* C1 Ge7 Si8 (Cm), neutral silicon monovacancy (site 5 of 6), 32-atom cell, from the pure elements: r2SCAN meta-GGA defect formation enthalpy ΔHf 2.2 eV
* B5 Ga2 P6 Sb1 (R3m), neutral phosphorus monovacancy (site 1 of 6), 42-atom cell, from the pure elements: PET-MAD-S 1.6+D3(BJ) (machine-learned potential) (remark: doubtful: a label or description may not fit the structure that was computed) defect formation enthalpy ΔHf 3.3 eV
* ordered ZnS₀.₇₅Te₀.₂₅ (Amm2), neutral native zinc interstitial, 32-atom cell, from the pure elements: PET-OMat-S (machine-learned potential) defect formation enthalpy ΔHf 2.3 eV
* Ba3 La1 S4 (P2/c), neutral barium monovacancy (site 2 of 3), 32-atom cell, from the pure elements: TM (remark: doubtful: it includes the strain energy of another functional's geometry) defect formation enthalpy ΔHf 2.6 eV
* Al5 N6 Sc1 (P4̄m2), neutral scandium monovacancy, 48-atom cell, from the pure elements: DFT (PBEsol) defect formation enthalpy ΔHf 8.9 eV
* In1 Mg1 Pd14 (P4/mmm), neutral interstitial hydrogen atom, 32-atom cell, from the pure elements: DFT (PBEsol) defect formation enthalpy ΔHf -0.4 eV
* Nb2 O7 Sr3 (I4/mmm), neutral oxygen monovacancy (site 1 of 3), 24-atom cell, from the pure elements: MACE-MPA-0 (machine-learned potential) defect formation enthalpy ΔHf 5.7 eV
* Ge4 O12 Ti1 Zr1 (C2), neutral interstitial lithium atom, 36-atom cell, from the pure elements: vdW-DF (remark: doubtful: it includes the strain energy of another functional's geometry) defect formation enthalpy ΔHf -1.8 eV
* C3 Si2 Ti1 (Cm), neutral carbon monovacancy (site 4 of 6), 48-atom cell, from the pure elements: r2SCAN meta-GGA defect formation enthalpy ΔHf 3.0 eV
* Nb12MoAl3 (Pmmm), neutral Nb vacancy (site 5 of 5), 32-atom cell, from the pure elements: r²SCAN+D3(BJ)-ATM defect formation enthalpy ΔHf 3.1 eV
* Au2 Pd3 Pt1 (P4/mmm), neutral gold monovacancy, 24-atom cell, from the pure elements: PET-MAD-S 1.6 (machine-learned potential) defect formation enthalpy ΔHf 1.3 eV
* Pb5 Se6 Sn1 (P3̄m1), neutral lead monovacancy (site 2 of 3), 36-atom cell, from the pure elements: DFT (PBEsol) defect formation enthalpy ΔHf 1.8 eV
* Ca3InN3 (P63/m), neutral H interstitial, 28-atom cell, from the pure elements: DFT (PBEsol) defect formation enthalpy ΔHf -0.3 eV
* LiCoPO4 (C2/c), neutral P-on-Co antisite, 42-atom cell, from the pure elements: r²SCAN+rVV10 defect formation enthalpy ΔHf 3.8 eV
* Sr4 Te5 Y1 (I4/m), neutral tellurium monovacancy (next to 4 Sr and 2 Y), 30-atom cell, from the pure elements: MS-B86bl (remark: doubtful: it includes the strain energy of another functional's geometry) defect formation enthalpy ΔHf 3.9 eV
* Al5 Rh6 Ti1 (Cmmm), neutral rhodium monovacancy (next to 7 Al and 1 Ti), 36-atom cell, from the pure elements: r²SCAN+rVV10 (remark: doubtful: it includes the strain energy of another functional's geometry) defect formation enthalpy ΔHf 2.0 eV